compound & symmetry & case & method & remark & E_rel (reference: P3m1 ordering, 20% unlike pairs) [meV per atom] \\
\hline
Janus SnSSe & P3m1 & P3m1 site ordering, fraction of unlike pairs = 50% & PBEsol+D3(BJ) & doubtful: it includes the strain energy of another functional's geometry & 2.447 \\